KScHfSnO6 (Pm) / PBE / highest phonon frequency at q = 0 for the cell used in the calculation 735.0 cm-1